Calculated properties

According to ωB97X-D3(BJ), gaseous V(SH)2⁺ (triplet, cation of: bis(sulfanyl)vanadium) has a Hirshfeld partial charge on vanadium of 0.80 e, a Hirshfeld partial charge on each hydrosulfide ligand of 0.10 e, a net Hirshfeld spin population at the V site of 2.17 and a Hirshfeld spin population on each sulfanyl ligand of -0.09.